r2SCAN run on (111) surface of copper, initially bare, with 6.1 nitrogen atoms added per square nanometer, recoil ejection of CuN from the surface, kick along the outward normal to the group CuN as a whole with ligands that it shared with its neighbours, which has 5 Cu-Cu, 1 Cu-N and 3 N-Cu bonds to the surface and whose Cu is outermost, 0.66 nm² cell at 0 K finished: mean Cu-Cu anchoring bond length, pre-kick = 2.57 Å, Cu–N bond length to the surface before the recoil = 1.86 Å, mean length of its N-Cu bonds to the surface before the kick = 1.87 Å, Cu-N bond distance internal to the group, pre-kick = 1.85 Å, initial net Bader charge of the group = -0.53 e, q_Bader of the kicked Cu (before the kick) = 0.55 e